Calculated properties

When the product complex for the gas-phase ligand-exchange reaction WO₂Cl₂ + Al(CH₃)₃ → WO₂(CH₃)Cl + Al(CH₃)₂Cl (singlet) is calculated with ωB97M-V//ωB97X-D3(BJ) (remark: not checked against measurements), the H − H(separated reactants) at 298 K is -163.9 kJ mol⁻¹.

When the product complex of the gas-phase protolysis CoCp2 + HCOOH → Co(HCOO)Cp + CpH (doublet) is calculated with PBE0-D3(BJ)//ωB97X-D3(BJ) (remark: not checked against measurements), the H − H(separated reactants) at 298 K is 12.0 kJ mol⁻¹.

When the reactant complex of the gas-phase protolysis Rh(Me-amd)(CO)2 + HCOOH → Rh(HCOO)(CO)2 + HMe-amd (singlet; HMe-amd: N,N'-dimethylacetamidine, Me-amd: N,N'-dimethylacetamidinate) is calculated with r2SCAN-D4//ωB97X-D3(BJ) (remark: not checked against measurements), the H − H(separated reactants) at 298 K is -47.6 kJ mol⁻¹.

When the product complex for the gas-phase ligand-exchange reaction GaF₃ + SiH₂Cl₂ → GaHF₂ + SiHCl₂F (singlet) is calculated with PW6B95-D3(BJ)//ωB97X-D3(BJ) (remark: not checked against measurements), the H − H(separated reactants) at 298 K is -126.5 kJ mol⁻¹.

We ran ωB97M-V//ωB97X-D3(BJ) on the reactant-complex minimum on the gas-phase potential energy surface for the protolysis NbCl₅ + CH₃CH(CH₃)OH → Nb(CH₃CH(CH₃)O)Cl₄ + HCl (singlet) (remark: not checked against measurements) and found that its H − H(separated reactants) at 298 K is -90.4 kJ mol⁻¹.

We ran ωB97M-V//ωB97X-D3(BJ) on the reactant complex of the gas-phase ligand exchange WH2Cp2 + AlCl3 → WHCp2Cl + AlHCl2 (singlet) (remark: not checked against measurements) and found that its H − H(separated reactants) at 298 K is -153.7 kJ mol⁻¹.

When the pre-reaction complex of the gas-phase ligand exchange TaI₅ + AlH(CH₃)₂ → TaHI₄ + Al(CH₃)₂I (singlet) is calculated with PBE0-D3(BJ)//ωB97X-D3(BJ) (remark: not checked against measurements), the H − H(separated reactants) at 298 K is -36.5 kJ mol⁻¹.

When an intermediate in the gas-phase ligand-exchange reaction MoO₂F₂ + Al(CH₃)₂Cl → MoO₂ClF + Al(CH₃)₂F (singlet, with both the old and the new bonds) is calculated with ωB97M-V//ωB97X-D3(BJ) (remark: not checked against measurements), the H − H(separated reactants) at 298 K is -97.9 kJ mol⁻¹.

We ran PBE0-D3(BJ)//ωB97X-D3(BJ) on the reactant complex of the gas-phase ligand exchange YCl3 + Si2H6 → YHCl2 + SiH3SiH2Cl (singlet) (remark: not checked against measurements) and found that its H − H(separated reactants) at 298 K is -49.4 kJ mol⁻¹.

We ran r2SCAN-D4//ωB97X-D3(BJ) on the reactant complex for gas-phase oxidative addition of NH₃ to IrH(CO)₃ to give IrH₂(NH₂)(CO)₃ (singlet) (remark: not checked against measurements) and found that its H − H(separated reactants) at 298 K is -47.0 kJ mol⁻¹.

When an intermediate of the gas-phase reaction HN(CH3)2 + Si(OCH3)(OSiH3)3 → CH3OH + Si(OSiH3)3(N(CH3)2) (singlet, whose only reacting bonds are the old H-N and the new Si-N; second reactant: a molecular model of a methoxy group; surface modeled: silica) is calculated with PBE0-D3(BJ)//ωB97X-D3(BJ) (remark: not checked against measurements), the H − H(separated reactants) at 298 K is 65.8 kJ mol⁻¹.

We ran PW6B95-D3(BJ)//ωB97X-D3(BJ) on the product complex of the gas-phase reaction MoOF4 + Si(OH)3(Si(OH)3) → MoO(Si(OH)3)F3 + SiF(OH)3 (singlet; second reactant: a molecular model of an oxygen vacancy, which is an Si-Si bond; surface modeled: silica) (remark: not checked against measurements) and found that its H − H(separated reactants) at 298 K is -155.8 kJ mol⁻¹.

When the product complex of the gas-phase silylation Pt(acac)2 + Si2H6 → Pt(SiH3)(acac) + SiH3OC(CH3)(CHC(CH3)(O)) (singlet; acac: acetylacetonate) is calculated with PW6B95-D3(BJ)//ωB97X-D3(BJ) (remark: not checked against measurements), the H − H(separated reactants) at 298 K is -106.7 kJ mol⁻¹.

When an intermediate of the gas-phase reaction Hf(CH3O)3Cp + HOSiH2OSiH2OH → Hf(OSiH2OSiH2OH)(CH3O)2Cp + CH3OH (singlet, whose only reacting bonds are the old Hf-O and the old H-O and the new Hf-O and the new H-O, off the path; path: direct proton transfer from the second OH; second reactant: a molecular model of a pair of neighbouring silanols; surface modeled: silica) is calculated with PW6B95-D3(BJ)//ωB97X-D3(BJ) (remark: not checked against measurements), the H − H(separated reactants) at 298 K is -98.1 kJ mol⁻¹.

We ran r2SCAN-D4//ωB97X-D3(BJ) on the pre-reaction complex of the gas-phase ligand exchange RhCl(CO)₂ + AlH₃ → RhH(CO)₂ + AlH₂Cl (singlet) (remark: not checked against measurements) and found that its H − H(separated reactants) at 298 K is -151.6 kJ mol⁻¹.

When the product complex of the gas-phase ligand exchange MoO2F2 + AlCl3 → MoO2ClF + AlCl2F (singlet) is calculated with PW6B95-D3(BJ)//ωB97X-D3(BJ) (remark: not checked against measurements), the H − H(separated reactants) at 298 K is -135.3 kJ mol⁻¹.

When the product complex of the gas-phase abstraction WH2Cp2 + H → WHCp2 + H2 (doublet) is calculated with ωB97M-V//ωB97X-D3(BJ) (remark: not checked against measurements; strong spin-orbit coupling is left out), the H − H(separated reactants) at 298 K is -130.1 kJ mol⁻¹.

We ran PW6B95-D3(BJ)//ωB97X-D3(BJ) on an intermediate of the gas-phase ligand exchange Pt(acac)2 + SiH2Cl2 → Pt(acac)Cl + SiH2ClOC(CH3)(CHC(CH3)(O)) (singlet, with both the old and the new bonds; acac: acetylacetonate) (remark: not checked against measurements) and found that its H − H(separated reactants) at 298 K is 33.7 kJ mol⁻¹.

We ran r2SCAN-D4//ωB97X-D3(BJ) on the reactant complex of the gas-phase abstraction Co(acac)2 + H → Co(CH3C(O)CHC(CH2)O)(acac) + H2 (quintet; acac: acetylacetonate) (remark: not checked against measurements) and found that its H − H(separated reactants) at 298 K is -0.2 kJ mol⁻¹.

When the product complex for the gas-phase ligand-exchange reaction IrF₆ + Al(CH₃)₂Cl → IrClF₅ + Al(CH₃)₂F (quartet) is calculated with PW6B95-D3(BJ)//ωB97X-D3(BJ) (remark: not checked against measurements; strong spin-orbit coupling is left out), the H − H(separated reactants) at 298 K is -295.5 kJ mol⁻¹.

We ran r2SCAN-D4//ωB97X-D3(BJ) on the product complex of the gas-phase reaction SiCl(CH3)3 + Si(OH)(OSiH3)3 → Si(OH)(CH3)3 + SiCl(OSiH3)3 (singlet; second reactant: a molecular model of a lone silanol; surface modeled: silica) (remark: not checked against measurements) and found that its H − H(separated reactants) at 298 K is -1.5 kJ mol⁻¹.

We ran PBE0-D3(BJ)//ωB97X-D3(BJ) on the product complex of the gas-phase ligand exchange Ti(N(CH3)2)4 + AlH3 → TiH(N(CH3)2)3 + AlH2(N(CH3)2) (singlet) (remark: not checked against measurements) and found that its H − H(separated reactants) at 298 K is -147.3 kJ mol⁻¹.

We ran PBE0-D3(BJ)//ωB97X-D3(BJ) on the entrance complex for the ReF₅ + SiH₃F abstraction channel of the gas-phase ReF₆ + SiH₃ reaction (triplet) (remark: not checked against measurements; strong spin-orbit coupling is left out) and found that its H − H(separated reactants) at 298 K is -7.2 kJ mol⁻¹.

We ran PBE0-D3(BJ)//ωB97X-D3(BJ) on the product complex of the gas-phase silylation Rh(C2H4)2Cp + SiH4 → Rh(C2H4)2(SiH3) + CpH (singlet) (remark: not checked against measurements) and found that its H − H(separated reactants) at 298 K is -4.3 kJ mol⁻¹.